With DFT-HSE06, we obtain for Al3P2As [P3m1] (at 3 GPa) a theoretical Eg^dir of 3.293 eV.